Relaxed structures from a DFT study of Nb on Zn's site in MgZnO2 (Pmc21)

They can include metastable forms and reference structures, such as a clean host or a free molecule. Learned potentials proposed many of the starting structures, and made any amorphous part.

A periodic cell (Mg40NbO80Zn39, charge +1, atomic moments summing to 1.6 μB), relaxed in r2SCAN with forces of up to 0.28 eV/Å left:
160
Lattice="13.0582 0 0 6.5291 5.614 -10.3053 6.5291 11.228 5.1527" pbc="T T T"
Mg 6.492 4.574 -7.753
Zn 11.508 7.498 -7.753
Zn 17.868 7.496 -7.753
Mg 9.826 4.578 -7.748
Mg 13.062 4.645 -7.74
Mg 16.312 4.645 -7.74
Zn 14.689 7.487 -7.737
Mg 13.06 10.282 -7.746
Mg 16.318 10.281 -7.745
Mg 19.545 10.349 -7.746
Mg 9.835 10.351 -7.748
Nb 8.162 7.476 -7.407
O 11.414 9.368 -7.156
O 14.688 9.37 -7.155
O 17.965 9.366 -7.155
O 6.433 6.465 -7.119
O 9.885 6.469 -7.109
O 13.074 6.515 -7.12
O 16.301 6.515 -7.12
O 21.22 9.481 -7.128
O 13.058 12.149 -7.144
O 16.317 12.148 -7.143
O 19.574 12.189 -7.129
O 22.861 12.191 -7.132
Zn 8.158 3.722 -5.162
Zn 14.69 3.74 -5.164
Zn 11.442 9.36 -5.157
Zn 14.687 9.362 -5.156
Zn 17.934 9.362 -5.155
Mg 13.061 12.192 -5.169
Mg 16.314 12.192 -5.168
Mg 19.573 12.217 -5.158
Mg 22.86 12.215 -5.16
Zn 14.686 14.97 -5.173
Zn 17.95 14.979 -5.174
Zn 21.213 14.981 -5.162
Zn 24.476 14.979 -5.174
Zn 4.873 3.713 -5.149
Zn 11.449 3.71 -5.145
Mg 6.46 6.51 -5.106
Mg 9.861 6.51 -5.099
Mg 13.073 6.556 -5.148
Mg 16.304 6.557 -5.147
Zn 8.156 9.461 -5.072
O 8.16 7.476 -4.806
O 11.449 7.481 -4.57
O 14.688 7.482 -4.567
O 17.932 7.48 -4.574
O 9.817 10.333 -4.558
O 13.059 10.32 -4.559
O 16.316 10.319 -4.559
O 19.557 10.336 -4.557
O 11.435 13.101 -4.573
O 14.688 13.094 -4.568
O 17.939 13.102 -4.57
O 21.218 13.095 -4.574
O 13.055 15.919 -4.555
O 16.317 15.922 -4.552
O 19.579 15.927 -4.558
O 22.85 15.927 -4.558
O 6.519 4.653 -4.548
O 9.801 4.65 -4.547
O 13.063 4.687 -4.542
O 16.317 4.688 -4.543
Zn 8.16 7.474 -2.664
Zn 4.891 1.857 -2.568
Zn 8.163 1.859 -2.584
Zn 11.436 1.856 -2.568
Zn 14.694 1.863 -2.593
Mg 6.525 4.624 -2.579
Mg 9.796 4.623 -2.578
Mg 13.066 4.643 -2.571
Mg 16.314 4.646 -2.572
Zn 11.449 7.487 -2.576
Zn 14.687 7.486 -2.58
Zn 17.935 7.487 -2.58
Mg 9.807 10.27 -2.582
Mg 13.063 10.274 -2.585
Mg 16.316 10.273 -2.585
Mg 19.572 10.272 -2.581
Zn 11.418 13.068 -2.585
Zn 14.692 13.083 -2.579
Zn 17.962 13.072 -2.582
Zn 21.221 13.09 -2.583
O 6.544 6.528 -2.052
O 9.778 6.528 -2.054
O 8.16 9.34 -2.063
O 4.888 3.744 -1.987
O 8.16 3.74 -1.989
O 11.434 3.743 -1.986
O 14.691 3.731 -1.957
O 13.062 6.518 -1.98
O 16.318 6.522 -1.983
O 11.432 9.363 -1.999
O 14.689 9.365 -1.996
O 17.948 9.363 -2.001
O 9.787 12.131 -1.98
O 13.058 12.142 -1.976
O 16.323 12.141 -1.975
O 19.594 12.133 -1.98
O 11.396 14.947 -1.983
O 17.979 14.949 -1.98
O 14.688 14.986 -1.999
O 21.216 14.969 -1.996
Mg 6.533 6.567 -0.056
Mg 9.791 6.566 -0.057
Mg 13.064 0.949 0.014
Mg 3.255 0.951 0.016
Mg 6.529 0.954 -0.014
Mg 9.79 0.953 -0.014
Zn 4.896 3.746 -0.003
Zn 8.164 3.744 -0.001
Zn 11.43 3.746 -0.003
Zn 14.694 3.736 0.021
Mg 13.061 6.573 -0.013
Mg 16.32 6.576 -0.015
Zn 8.165 9.344 -0.045
Zn 11.43 9.359 -0.005
Zn 14.694 9.361 -0.006
Zn 17.958 9.361 -0.007
Mg 9.79 12.174 -0.011
Mg 13.056 12.175 -0.002
Mg 16.327 12.175 -0.001
Mg 19.594 12.174 -0.011
O 8.162 7.465 0.54
O 4.893 1.86 0.584
O 8.16 1.861 0.583
O 11.427 1.859 0.582
O 3.262 4.701 0.6
O 6.527 4.705 0.583
O 9.798 4.705 0.584
O 13.064 4.698 0.603
O 11.416 7.466 0.556
O 14.69 7.475 0.579
O 17.965 7.467 0.554
O 9.783 10.299 0.58
O 13.058 10.303 0.595
O 16.328 10.303 0.595
O 19.603 10.299 0.58
O 11.418 13.066 0.595
O 14.691 13.074 0.58
O 17.965 13.064 0.596
O 21.221 13.084 0.58
O 1.629 1.849 0.738
Zn 4.916 7.507 2.547
Zn 8.158 7.482 2.537
Zn 11.403 7.503 2.549
Zn 14.687 7.506 2.566
Mg 6.538 10.278 2.559
Mg 9.783 10.277 2.559
Mg 13.055 10.275 2.565
Mg 16.323 10.275 2.566
O 8.16 9.358 3.145
O 11.416 9.377 3.145
O 17.962 9.379 3.144
O 14.689 9.38 3.157
O 9.781 12.142 3.199
O 13.057 12.143 3.172
O 16.326 12.143 3.172
O 19.603 12.143 3.198

A periodic cell (Mg40NbO80Zn39, charge +2, atomic moments summing to 0.8 μB), relaxed in r2SCAN with forces of up to 0.11 eV/Å left:
160
Lattice="13.0582 0 0 6.5291 5.614 -10.3053 6.5291 11.228 5.1527" pbc="T T T"
O 8.159 7.451 -9.445
Zn 11.57 7.539 -7.766
Zn 17.798 7.538 -7.769
Mg 13.068 10.304 -7.753
Mg 16.31 10.305 -7.751
Mg 6.483 4.56 -7.739
Mg 9.835 4.563 -7.737
Mg 13.069 4.643 -7.738
Mg 16.307 4.642 -7.738
Zn 14.687 7.491 -7.73
Mg 9.828 10.333 -7.741
Mg 19.552 10.33 -7.742
Nb 8.157 7.388 -7.383
O 11.423 9.376 -7.152
O 14.689 9.373 -7.158
O 17.955 9.374 -7.155
O 21.219 9.364 -7.164
O 6.466 6.527 -7.106
O 9.85 6.529 -7.104
O 13.07 6.512 -7.111
O 16.303 6.51 -7.107
O 13.062 12.166 -7.149
O 16.316 12.166 -7.145
O 19.581 12.172 -7.138
O 22.855 12.174 -7.139
Zn 14.693 3.74 -5.164
Zn 11.467 9.372 -5.152
Zn 14.69 9.369 -5.156
Zn 17.916 9.372 -5.155
Mg 13.069 12.212 -5.174
Mg 16.314 12.211 -5.169
Mg 19.574 12.224 -5.166
Mg 22.866 12.223 -5.167
Zn 14.685 14.98 -5.173
Zn 17.948 14.984 -5.174
Zn 21.212 14.984 -5.164
Zn 24.475 14.984 -5.174
Zn 4.856 3.696 -5.134
Zn 8.16 3.709 -5.14
Zn 11.465 3.703 -5.133
Mg 13.086 6.554 -5.137
Mg 16.295 6.555 -5.133
Zn 8.161 9.464 -5.061
Mg 6.433 6.501 -5.026
Mg 9.886 6.503 -5.023
O 8.159 7.458 -4.965
O 11.462 7.491 -4.573
O 14.689 7.491 -4.562
O 17.918 7.492 -4.572
O 9.816 10.327 -4.58
O 13.068 10.339 -4.561
O 16.314 10.338 -4.561
O 19.564 10.328 -4.581
O 11.438 13.109 -4.569
O 14.691 13.115 -4.554
O 17.945 13.11 -4.567
O 21.22 13.096 -4.581
O 19.578 15.928 -4.551
O 22.85 15.928 -4.55
O 6.514 4.642 -4.55
O 9.806 4.644 -4.549
O 13.07 4.689 -4.53
O 16.313 4.688 -4.529
O 13.056 15.932 -4.529
O 16.315 15.934 -4.527
Zn 4.881 1.843 -2.563
Zn 8.162 1.846 -2.577
Zn 11.441 1.845 -2.568
Zn 14.69 1.855 -2.609
Mg 6.521 4.602 -2.576
Mg 9.8 4.602 -2.576
Mg 13.071 4.635 -2.56
Mg 16.309 4.637 -2.559
Zn 8.16 7.479 -2.591
Zn 11.482 7.5 -2.572
Zn 14.687 7.496 -2.573
Zn 17.9 7.502 -2.569
Mg 9.819 10.282 -2.596
Mg 13.072 10.295 -2.583
Mg 16.314 10.294 -2.585
Mg 19.568 10.285 -2.597
Zn 11.424 13.08 -2.584
Zn 14.697 13.1 -2.569
Zn 17.969 13.085 -2.581
Zn 21.227 13.098 -2.595
O 6.535 6.527 -2.095
O 9.785 6.528 -2.098
O 8.163 9.347 -2.095
O 4.884 3.732 -1.984
O 8.161 3.733 -1.989
O 11.438 3.732 -1.984
O 13.068 6.512 -1.975
O 16.31 6.514 -1.976
O 11.438 9.373 -2.01
O 14.693 9.374 -1.998
O 17.949 9.376 -2.01
O 9.791 12.139 -1.991
O 19.599 12.14 -1.992
O 13.063 12.164 -1.968
O 16.327 12.165 -1.969
O 11.392 14.962 -1.968
O 14.689 15.024 -1.98
O 17.984 14.966 -1.967
O 21.218 14.971 -1.99
O 14.69 3.711 -1.932
Mg 6.527 6.569 -0.069
Mg 9.798 6.569 -0.072
Mg 3.261 0.945 0.019
Mg 6.532 0.948 -0.015
Mg 9.786 0.947 -0.018
Mg 13.056 0.945 0.019
Zn 4.9 3.75 -0.007
Zn 8.165 3.738 -0.001
Zn 11.426 3.749 -0.007
Zn 14.694 3.75 0.032
Mg 13.064 6.571 -0.006
Mg 16.317 6.573 -0.006
Zn 8.165 9.356 -0.047
Zn 11.435 9.365 -0.011
Zn 14.696 9.362 -0.006
Zn 17.956 9.369 -0.013
Mg 9.789 12.174 -0.024
Mg 13.056 12.175 0.005
Mg 16.331 12.177 0.004
Mg 19.598 12.176 -0.025
O 8.163 7.47 0.514
O 11.418 7.469 0.546
O 17.965 7.472 0.544
O 4.889 1.859 0.593
O 8.16 1.857 0.592
O 11.428 1.857 0.591
O 3.263 4.689 0.609
O 6.529 4.706 0.572
O 9.797 4.707 0.573
O 13.062 4.686 0.609
O 14.69 7.475 0.581
O 9.784 10.301 0.572
O 13.06 10.303 0.595
O 16.329 10.305 0.594
O 19.605 10.304 0.573
O 11.413 13.057 0.603
O 14.693 13.071 0.588
O 17.973 13.061 0.599
O 21.223 13.084 0.577
Zn 4.91 7.509 2.538
Zn 8.162 7.496 2.524
Zn 11.411 7.506 2.542
Zn 14.687 7.512 2.566
Mg 6.537 10.279 2.554
Mg 9.783 10.278 2.553
Mg 13.055 10.273 2.565
Mg 16.323 10.272 2.564
O 11.415 9.379 3.148
O 17.963 9.38 3.147
O 8.16 9.366 3.15
O 14.689 9.382 3.159
O 9.768 12.141 3.216
O 13.052 12.142 3.177
O 16.329 12.142 3.174
O 19.611 12.142 3.215

A periodic cell (Mg40NbO80Zn39, charge +2, atomic moments summing to 0.8 μB), relaxed in r2SCAN:
160
Lattice="13.0582 0 0 6.5291 5.614 -10.3053 6.5291 11.228 5.1527" pbc="T T T"
Mg 9.835 4.55 -7.759
Mg 6.486 4.56 -7.758
Zn 11.572 7.536 -7.777
Zn 17.809 7.535 -7.776
Mg 13.07 4.64 -7.733
Mg 16.309 4.643 -7.731
Zn 14.689 7.485 -7.729
Mg 9.826 10.333 -7.745
Mg 13.066 10.288 -7.727
Mg 16.31 10.288 -7.726
Mg 19.548 10.332 -7.747
Nb 8.169 7.391 -7.399
O 6.461 6.52 -7.153
O 9.861 6.511 -7.154
O 21.215 9.375 -7.187
O 13.071 6.511 -7.107
O 16.307 6.513 -7.106
O 11.414 9.369 -7.145
O 14.687 9.363 -7.141
O 17.96 9.37 -7.144
O 13.062 12.158 -7.144
O 16.311 12.158 -7.143
O 19.581 12.166 -7.118
O 22.85 12.167 -7.118
Zn 14.689 3.741 -5.155
Mg 13.066 12.202 -5.164
Mg 16.314 12.201 -5.163
Zn 14.688 14.969 -5.181
Zn 17.958 14.978 -5.172
Zn 24.473 14.981 -5.17
Zn 4.867 3.717 -5.13
Zn 8.158 3.72 -5.145
Zn 11.456 3.714 -5.129
Mg 6.448 6.514 -5.077
Mg 9.874 6.512 -5.07
Mg 13.082 6.557 -5.133
Mg 16.299 6.559 -5.131
O 8.162 7.465 -5.143
Zn 11.453 9.367 -5.146
Zn 14.688 9.367 -5.144
Zn 17.93 9.367 -5.145
Zn 8.16 9.452 -5.075
Mg 19.576 12.213 -5.147
Mg 22.862 12.213 -5.146
Zn 21.216 14.977 -5.15
O 11.449 7.482 -4.565
O 14.689 7.489 -4.556
O 17.933 7.483 -4.562
O 9.809 10.319 -4.56
O 13.06 10.329 -4.551
O 16.32 10.327 -4.552
O 19.572 10.32 -4.558
O 11.438 13.105 -4.563
O 14.69 13.107 -4.555
O 17.942 13.104 -4.562
O 21.219 13.091 -4.562
O 6.523 4.667 -4.545
O 9.799 4.663 -4.546
O 13.065 4.691 -4.529
O 16.315 4.691 -4.53
O 13.061 15.927 -4.549
O 16.317 15.926 -4.549
O 19.58 15.928 -4.546
O 22.853 15.928 -4.546
Zn 4.89 1.854 -2.563
Zn 8.164 1.858 -2.573
Zn 11.438 1.853 -2.565
Zn 14.694 1.859 -2.601
Mg 6.523 4.616 -2.574
Mg 9.8 4.614 -2.575
Mg 13.072 4.639 -2.56
Mg 16.309 4.642 -2.561
Zn 11.473 7.495 -2.568
Zn 14.688 7.493 -2.569
Zn 17.911 7.497 -2.565
Mg 9.817 10.282 -2.579
Mg 13.067 10.287 -2.572
Mg 16.316 10.286 -2.573
Mg 19.567 10.283 -2.578
Zn 11.426 13.082 -2.574
Zn 14.696 13.097 -2.567
Zn 17.968 13.08 -2.574
Zn 21.227 13.095 -2.572
Zn 8.16 7.478 -2.329
O 4.887 3.742 -1.983
O 8.161 3.745 -1.982
O 11.435 3.741 -1.984
O 6.525 6.52 -2.027
O 9.797 6.521 -2.033
O 13.066 6.514 -1.971
O 16.314 6.517 -1.971
O 8.163 9.364 -2.048
O 11.434 9.366 -1.994
O 14.691 9.37 -1.989
O 17.95 9.367 -1.992
O 9.796 12.139 -1.976
O 19.597 12.139 -1.976
O 13.065 12.159 -1.965
O 16.325 12.159 -1.966
O 11.398 14.965 -1.966
O 14.688 15.02 -1.986
O 17.982 14.962 -1.966
O 21.219 14.971 -1.982
O 14.692 3.718 -1.939
Mg 3.262 0.947 0.012
Mg 6.536 0.946 -0.017
Mg 9.787 0.947 -0.017
Mg 13.062 0.947 0.014
Zn 4.898 3.746 -0.007
Zn 8.164 3.739 0.005
Zn 11.427 3.745 -0.008
Zn 14.693 3.745 0.027
Mg 6.506 6.549 -0.009
Mg 9.818 6.549 -0.012
Mg 13.068 6.572 -0.003
Mg 16.314 6.573 -0.002
Zn 8.165 9.378 0.003
Zn 11.437 9.358 0.004
Zn 14.695 9.358 0.002
Zn 17.951 9.359 0.006
Mg 9.797 12.181 -0.008
Mg 13.059 12.177 0.009
Mg 16.327 12.178 0.009
Mg 19.591 12.18 -0.008
O 8.162 7.464 0.505
O 4.894 1.855 0.583
O 8.161 1.856 0.594
O 11.429 1.856 0.583
O 3.263 4.69 0.606
O 6.526 4.688 0.603
O 9.799 4.689 0.603
O 13.062 4.688 0.604
O 11.429 7.467 0.573
O 14.691 7.473 0.594
O 17.953 7.468 0.575
O 9.793 10.307 0.59
O 13.061 10.305 0.6
O 16.325 10.305 0.601
O 19.594 10.306 0.59
O 11.422 13.073 0.603
O 14.693 13.082 0.59
O 17.965 13.071 0.602
O 21.223 13.084 0.581
O 1.634 1.838 0.827
Zn 8.157 7.489 2.528
Zn 4.899 7.502 2.57
Zn 11.414 7.499 2.568
Zn 14.685 7.506 2.581
Mg 6.531 10.281 2.569
Mg 9.791 10.28 2.568
Mg 13.06 10.273 2.57
Mg 16.32 10.273 2.57
O 8.161 9.361 3.138
O 11.421 9.376 3.152
O 14.689 9.378 3.17
O 17.958 9.378 3.154
O 9.777 12.146 3.208
O 13.057 12.144 3.174
O 16.327 12.144 3.174
O 19.609 12.147 3.209

A periodic cell (Mg16NbO32Zn15, charge +3), relaxed in HSE06 with forces of up to 0.14 eV/Å left:
64
Lattice="-6.5291 5.614 5.1527 -6.5291 5.614 -5.1527 -6.5291 -5.614 5.1527" pbc="T T T"
Mg -6.548 4.549 -2.604
O -8.179 3.754 -1.98
O -4.898 3.778 -1.977
O -9.793 6.511 -1.956
Mg -9.734 0.907 -0.076
Zn -11.427 3.916 -0.102
Mg -6.524 0.978 0.001
Mg -3.273 0.978 0
Zn -8.171 3.74 -0.006
Zn -4.898 3.727 0.013
Mg -13.05 6.584 0.015
Mg -9.806 6.584 0.015
Zn -11.428 9.34 -0.002
O -8.191 1.854 0.598
O -4.898 1.858 0.612
O -13.044 4.683 0.611
O -9.811 4.684 0.611
O -6.543 4.67 0.604
O -11.428 7.478 0.608
O -13.055 10.323 0.604
O -11.428 1.806 0.798
Mg -9.778 -1.065 2.549
Zn -14.863 1.942 2.527
Zn -7.993 1.942 2.527
Mg -6.546 -0.952 2.56
Mg -3.251 -0.952 2.56
Zn -4.899 1.859 2.587
Mg -6.512 4.636 2.576
Mg -13.132 4.741 2.562
Mg -9.724 4.74 2.562
Zn -14.684 7.499 2.575
Zn -11.427 7.5 2.582
Nb -11.425 1.855 2.659
O -4.899 -1.888 3.118
O -11.428 3.663 3.097
O -16.345 6.537 3.124
O -8.147 -1.86 3.172
O -6.533 0.897 3.197
O -12.963 0.95 3.171
O -9.892 0.951 3.17
O -14.679 3.75 3.166
O -4.898 3.732 3.176
O -8.175 3.75 3.166
O -13.06 6.558 3.189
O -9.795 6.557 3.188
Mg -6.592 -4.708 5.077
Zn -8.156 -1.874 5.146
Zn -14.703 3.741 5.156
Zn -8.153 3.741 5.156
Mg -13.109 0.918 5.279
Mg -9.747 0.919 5.279
Zn -11.427 3.804 5.332
O -11.428 1.864 5.558
O -14.704 1.87 5.742
O -8.151 1.869 5.742
O -13.068 4.705 5.732
O -9.787 4.706 5.733
O -8.134 -3.76 5.751
O -9.783 -0.944 5.757
O -16.33 4.709 5.757
Mg -9.814 -0.978 7.729
Zn -14.7 1.884 7.728
Zn -11.428 1.859 7.668
O -13.038 0.923 8.277

A periodic cell (Mg16NbO32Zn15, charge +2, net moment 1 μB), relaxed in HSE06:
64
Lattice="-6.5291 5.614 5.1527 -6.5291 5.614 -5.1527 -6.5291 -5.614 5.1527" pbc="T T T"
Mg -6.567 4.579 -2.617
O -8.183 3.749 -1.989
O -4.899 3.805 -1.996
O -9.806 6.523 -1.972
Mg -9.788 0.942 -0.049
Mg -6.53 0.966 -0.009
Mg -3.268 0.966 -0.009
Zn -8.178 3.738 -0.01
Zn -4.899 3.738 -0.001
Zn -11.428 3.775 -0.032
Mg -13.039 6.577 0.001
Mg -9.818 6.578 0.001
Zn -11.429 9.354 -0.01
O -8.184 1.854 0.571
O -4.899 1.863 0.584
O -13.045 4.687 0.588
O -9.812 4.688 0.589
O -6.545 4.669 0.604
O -11.428 7.49 0.601
O -13.061 10.326 0.585
O -11.428 1.836 0.781
Mg -9.761 -1.036 2.535
Zn -14.827 1.925 2.52
Zn -8.029 1.925 2.52
Mg -13.093 4.717 2.547
Mg -9.764 4.717 2.548
Mg -6.528 -0.956 2.572
Mg -3.271 -0.956 2.573
Zn -4.899 1.87 2.564
Mg -6.522 4.645 2.579
Zn -14.686 7.49 2.576
Zn -11.428 7.509 2.578
Nb -11.427 1.785 2.798
O -4.899 -1.906 3.136
O -11.429 3.732 3.135
O -16.355 6.545 3.124
O -8.144 -1.865 3.163
O -13.099 0.939 3.163
O -9.757 0.938 3.162
O -6.521 0.908 3.18
O -4.899 3.742 3.163
O -14.677 3.758 3.154
O -8.18 3.757 3.154
O -13.056 6.553 3.176
O -9.8 6.553 3.176
Mg -6.539 -4.671 5.105
Zn -8.15 -1.876 5.142
Zn -14.696 3.746 5.142
Zn -8.161 3.746 5.143
Mg -13.136 0.907 5.236
Mg -9.72 0.907 5.237
Zn -11.428 3.82 5.221
O -11.428 1.845 5.471
O -8.143 -3.76 5.724
O -14.716 1.871 5.741
O -8.14 1.871 5.74
O -16.326 4.712 5.737
O -13.066 4.701 5.747
O -9.791 4.701 5.747
O -9.784 -0.945 5.757
Zn -11.428 1.865 7.633
Mg -9.805 -0.969 7.731
Zn -14.699 1.876 7.729
O -13.03 0.931 8.277

A periodic cell (Mg16NbO32Zn15, charge +1, net moment 2 μB), relaxed in HSE06:
64
Lattice="-6.5291 5.614 5.1527 -6.5291 5.614 -5.1527 -6.5291 -5.614 5.1527" pbc="T T T"
Mg -6.565 4.592 -2.614
Mg -9.799 4.662 -2.562
O -8.184 3.741 -1.982
O -4.898 3.787 -1.995
O -9.811 6.533 -1.973
Mg -9.812 0.959 -0.015
Mg -6.537 0.967 -0.001
Mg -3.261 0.967 -0.001
Zn -11.428 3.732 -0.007
Zn -8.173 3.737 0
Zn -4.899 3.744 -0.002
Mg -13.042 6.582 -0.005
Mg -9.813 6.583 -0.004
Zn -11.428 9.355 -0.002
O -8.181 1.856 0.578
O -4.899 1.862 0.578
O -13.051 4.7 0.58
O -9.806 4.701 0.579
O -6.54 4.665 0.624
O -11.428 7.487 0.605
O -13.065 10.312 0.577
O -11.428 1.86 0.707
Mg -9.761 -1.02 2.54
Zn -14.764 1.883 2.544
Zn -8.089 1.882 2.544
Mg -13.093 4.73 2.542
Mg -9.762 4.731 2.54
Mg -6.527 -0.952 2.589
Zn -4.898 1.872 2.559
Mg -16.328 4.639 2.595
Mg -6.527 4.641 2.595
Zn -14.702 7.488 2.582
Zn -11.427 7.503 2.586
Nb -11.427 1.861 2.884
O -4.899 -1.899 3.138
O -16.354 6.536 3.142
O -8.142 -1.873 3.169
O -13.153 0.855 3.192
O -9.699 0.857 3.198
O -6.513 0.918 3.179
O -14.667 3.748 3.156
O -8.188 3.748 3.154
O -4.899 3.74 3.17
O -11.427 3.86 3.156
O -13.066 6.565 3.183
O -9.789 6.564 3.182
Mg -6.515 -4.656 5.141
Zn -14.684 3.744 5.145
Zn -8.173 3.744 5.143
Zn -8.153 -1.877 5.151
Mg -13.13 0.901 5.2
Mg -9.725 0.9 5.206
Zn -11.428 3.833 5.206
O -11.428 1.857 5.507
O -8.146 -3.758 5.731
O -14.71 1.868 5.748
O -8.144 1.869 5.748
O -16.32 4.7 5.73
O -9.787 -0.95 5.778
O -13.07 4.708 5.767
O -9.786 4.708 5.768
Zn -14.681 1.874 7.735
Zn -11.43 1.863 7.652
O -13.031 0.922 8.299

A periodic cell (Mg16NbO32Zn15, net moment 1 μB), relaxed in HSE06 with forces of up to 0.35 eV/Å left:
64
Lattice="-6.5291 5.614 5.1527 -6.5291 5.614 -5.1527 -6.5291 -5.614 5.1527" pbc="T T T"
Mg -6.543 4.573 -2.601
Mg -9.791 4.658 -2.551
O -8.172 3.75 -1.976
O -4.898 3.763 -1.968
O -9.795 6.525 -1.958
Mg -6.532 0.973 -0.004
Mg -3.263 0.973 -0.003
Zn -8.171 3.737 0.002
Zn -4.897 3.749 0.025
Zn -11.427 3.763 0.032
Mg -13.043 6.579 0.006
Mg -9.811 6.578 0.006
Zn -11.428 9.349 -0.009
Mg -13.061 0.935 0.06
Mg -9.793 0.935 0.058
O -8.167 1.861 0.598
O -4.898 1.862 0.589
O -13.063 4.707 0.603
O -9.791 4.707 0.604
O -6.542 4.675 0.632
O -11.427 7.48 0.603
O -13.058 10.287 0.607
O -11.427 1.842 0.785
Mg -9.781 -1.044 2.549
Zn -8.069 1.897 2.548
Mg -13.142 4.763 2.545
Mg -9.712 4.762 2.546
Mg -6.534 -0.955 2.601
Zn -4.896 1.848 2.569
Zn -14.778 1.892 2.551
Mg -16.337 4.652 2.608
Mg -6.516 4.654 2.608
Zn -14.732 7.489 2.584
Zn -11.427 7.495 2.585
Nb -11.417 1.97 2.883
O -13.062 0.875 3.116
O -9.789 0.871 3.112
O -11.429 3.842 3.053
O -8.153 -1.865 3.176
O -4.898 -1.862 3.203
O -6.529 0.912 3.194
O -14.672 3.744 3.167
O -8.181 3.745 3.167
O -4.898 3.719 3.167
O -16.329 6.516 3.235
O -13.069 6.577 3.186
O -9.786 6.577 3.187
O -11.427 1.84 5.022
Zn -8.154 -1.877 5.154
Mg -13.13 0.893 5.176
Mg -9.725 0.894 5.177
Zn -14.683 3.744 5.159
Zn -8.17 3.745 5.159
Zn -11.427 3.784 5.362
O -14.701 1.861 5.737
O -8.154 1.861 5.737
O -8.157 -3.752 5.752
O -9.782 -0.938 5.785
O -16.324 4.673 5.757
O -13.067 4.72 5.768
O -9.786 4.72 5.768
Zn -14.651 1.873 7.737
Zn -11.428 1.859 7.823
O -13.054 0.902 8.39

A periodic cell (Mg16NbO32Zn15, charge -1), relaxed in HSE06 with forces of up to 0.26 eV/Å left:
64
Lattice="-6.5291 5.614 5.1527 -6.5291 5.614 -5.1527 -6.5291 -5.614 5.1527" pbc="T T T"
Mg -6.549 4.525 -2.572
Mg -9.789 4.662 -2.577
O -8.191 3.707 -1.985
O -4.887 3.723 -1.985
O -9.791 6.53 -1.969
Mg -9.749 0.93 -0.054
Mg -6.519 0.954 -0.004
Mg -3.273 0.963 0.014
Zn -8.172 3.728 -0.001
Zn -4.885 3.74 -0.002
Zn -11.437 3.871 -0.047
Mg -13.067 6.589 0.014
Mg -9.809 6.58 0.002
Zn -11.405 9.376 0.01
O -11.455 1.851 0.493
O -8.165 1.849 0.591
O -4.897 1.865 0.603
O -13.062 4.722 0.615
O -9.789 4.704 0.616
O -6.537 4.655 0.608
O -11.432 7.492 0.584
O -13.039 10.36 0.626
Nb -11.76 1.731 2.393
Mg -9.842 -0.856 2.602
Mg -6.548 -0.929 2.558
Zn -8.149 1.902 2.583
Zn -4.911 1.868 2.59
Zn -14.782 1.95 2.565
Mg -13.016 4.588 2.593
Mg -6.499 4.635 2.561
Mg -9.735 4.665 2.59
Zn -14.671 7.432 2.579
Zn -11.415 7.452 2.575
O -4.913 -1.843 3.149
O -8.195 -1.801 3.151
O -6.546 0.925 3.194
O -9.866 1.091 3.193
O -11.31 3.668 3.17
O -14.721 3.799 3.188
O -8.112 3.772 3.183
O -4.876 3.757 3.171
O -16.345 6.541 3.154
O -13.04 6.484 3.18
O -9.786 6.521 3.201
O -13.131 0.794 3.301
Mg -6.616 -4.697 5.002
Zn -8.164 -1.832 5.14
Mg -9.798 1.011 5.164
Zn -14.701 3.775 5.173
Zn -11.399 3.762 5.169
Zn -8.149 3.763 5.162
Mg -13.105 0.927 5.324
O -8.144 -3.737 5.73
O -9.801 -0.872 5.725
O -14.728 1.889 5.742
O -11.456 1.872 5.714
O -8.159 1.889 5.748
O -13.038 4.699 5.743
O -16.324 4.729 5.784
O -9.778 4.711 5.768
Mg -9.804 -0.931 7.696
Zn -14.751 1.931 7.726
Zn -11.422 1.897 7.704
O -13.077 0.925 8.22

A periodic cell (Mg16NbO32Zn15, charge -1, net moment 2 μB), relaxed in HSE06 with forces of up to 0.11 eV/Å left:
64
Lattice="-6.5291 5.614 5.1527 -6.5291 5.614 -5.1527 -6.5291 -5.614 5.1527" pbc="T T T"
Mg -6.56 4.591 -2.616
Mg -9.802 4.655 -2.562
O -8.179 3.743 -1.988
O -4.899 3.778 -2
O -9.809 6.527 -1.979
Mg -13.039 0.962 -0.006
Mg -9.817 0.962 -0.006
Mg -6.538 0.97 -0.006
Mg -3.26 0.97 -0.006
Zn -11.427 3.734 0.004
Zn -8.175 3.741 -0.003
Zn -4.898 3.757 -0.002
Mg -9.813 6.586 -0.014
Zn -11.427 9.362 -0.003
O -8.181 1.857 0.575
O -4.898 1.866 0.568
O -13.056 4.717 0.578
O -9.799 4.717 0.578
O -6.543 4.666 0.635
O -11.427 7.488 0.595
O -13.064 10.318 0.581
O -11.428 1.864 0.722
Mg -9.766 -1.024 2.537
Zn -14.757 1.879 2.543
Zn -8.099 1.878 2.543
Zn -4.899 1.865 2.55
Mg -13.097 4.726 2.534
Mg -9.759 4.726 2.535
Mg -6.525 -0.959 2.59
Mg -16.33 4.64 2.604
Mg -6.526 4.641 2.603
Zn -14.708 7.481 2.585
Zn -11.428 7.493 2.581
Nb -11.426 1.855 2.91
O -11.428 3.862 3.131
O -8.147 -1.872 3.165
O -4.899 -1.894 3.15
O -13.148 0.842 3.207
O -9.706 0.841 3.208
O -6.518 0.913 3.174
O -14.668 3.745 3.153
O -8.187 3.745 3.153
O -4.899 3.73 3.168
O -16.354 6.529 3.157
O -13.064 6.556 3.183
O -9.792 6.556 3.182
Zn -8.151 -1.873 5.149
Mg -6.513 0.973 5.139
Zn -14.677 3.751 5.145
Zn -8.178 3.752 5.145
Mg -13.135 0.899 5.214
Mg -9.72 0.898 5.214
Zn -11.427 3.838 5.197
O -11.427 1.852 5.482
O -8.146 -3.757 5.728
O -14.716 1.872 5.744
O -8.139 1.872 5.744
O -16.32 4.705 5.734
O -9.783 -0.948 5.788
O -13.069 4.724 5.771
O -9.786 4.724 5.772
Zn -11.428 1.866 7.634
Zn -14.677 1.866 7.737
O -13.031 0.915 8.31
